Calculated properties

compound	space group	system	functional	remark	result
bond cleavage in SiF$_{4}$* forming SiF$_{3}$* + F* on Si-terminated tetragonal MoSi$_{2}$(112) after preadsorption of 14.5 F atoms nm⁻²	-	1.24 nm² cell	RPBE//rev-vdW-DF2	not checked against measurements; the surface itself rearranges; the layer rearranges into a lower form than its reference; the layer rearranges into a higher form than its reference, and a lower one may exist; an adsorbed state may be short-lived; the layer has a lower arrangement that the search missed; may include a further rebuilding of the surface	reaction energy (each species adsorbed separately) 1.93 eV
gaseous HfF2Cl2	-	name: dichlorodifluorohafnium	B2GP-PLYP-D3(BJ)//ωB97X-D3(BJ)	not checked against measurements	vertical ionization energy 12.20 eV; adiabatic ionization energy 11.58 eV; adiabatic electron affinity 0.79 eV; anion vertical detachment energy 2.30 eV
methyl-functionalized amorphous SiO$_{2}$ (model of SiOCH) with 2.8 Si-CH$_{3}$/nm² and 1.4 OH/nm²	-	reaction O-H* + HfCp(NMe2)3 → O-Hf(C5H5)(NMe2)2* + HNMe2 (HfCp(NMe2)3 = (cyclopentadienyl)tris(dimethylamido)hafnium), 1.45 nm² cell	optB88-vdW//r2SCAN+rVV10	not checked against measurements; one patch of a glass that a learned potential made; the slab may have a lower form	reaction energy (from the separated reactants to the adsorbed products) -2.27 eV; reaction energy (from the separated reactants to the separated products) -1.66 eV; desorption energy of the gaseous product 0.61 eV
one additional N atom incorporated in an amorphous TiSi matrix	-	in one cell, at the most stable site, with nearby atoms Si 1.80, Ti 2.06, Ti 2.07, Ti 2.19, Ti 2.19, Ti 2.35 Å away	r²SCAN	a learned potential made the glass	vibrational frequency of N in the fixed host (lowest of three modes) 350 cm⁻¹; vibrational frequency of N in the fixed host (middle of three modes) 488 cm⁻¹; vibrational frequency of N in the fixed host (highest of three modes) 642 cm⁻¹
gas-phase dissociative electron attachment e⁻ + ZnMe(SMe) → ZnMe + SMe⁻	-	-	r2SCAN-D4//ωB97X-D3(BJ)	not checked against measurements	thermochemical threshold energy at 0 K 1.60 eV
AlN	P6$_{3}$mc	(10-10) cleavage with H occupying interstitial sites on the fracture plane, wurtzite structure, 1.62 H per nm² or 1 per 4 primitive cells of the plane, neutral cell, cut between atomic planes 1.79 Å apart, with Al and N outermost on both sides	r2SCAN+rVV10 on r2SCAN geometries	not checked against measurements	change in the rigid work of separation per H atom (from the pure crystal's) -1.10 eV; peak traction (in rigid separation, estimated at r2SCAN's peak opening) 43.8 GPa; relative change in the peak traction (from the pure crystal's, estimated at r2SCAN's peak opening) -3.4 %
bare rutile TiO2(110)	-	ordered monolayer of the thiol C4H10S (R-SH → RS* + H*, R = butyl, H* on a surface anion), 5.23 molecules per nm², 2 per cell	r2SCAN+rVV10 on rev-vdW-DF2 geometries	not checked against measurements; sensitive to the slab's thickness; not every molecule is bonded to the surface; protons moved, so the layer isn't quite the equation's product	reaction energy per molecule (from the uncoated surface and the gas, negative if favourable) -0.92 eV
a-Al$_{2}$O$_{3}$ with a surface OH coverage of 7.2 per nm²	-	MoOCl4 adsorbed on a full inhibitor layer of aniline (bound by aniline + OH* → C6H6N* + H2O; 4.5 per nm²), 1.11 nm² cell	transition-state theory on r2SCAN+rVV10	not checked against measurements; one patch of a glass that a learned potential made; the adsorbed precursor is ionized, so this holds only at about one per cell; the slab has a lower form; with estimated vibrations	Arrhenius activation energy of molecular desorption (400 °C) 0.62 eV; log10 of the prefactor of molecular desorption in s⁻¹ (400 °C) 16.3; log10 of the rate constant of molecular desorption in s⁻¹ (250 °C) 10.3; log10 of the rate constant of molecular desorption in s⁻¹ (400 °C) 11.6; log10 of the rate constant of molecular desorption in s⁻¹ (550 °C) 12.5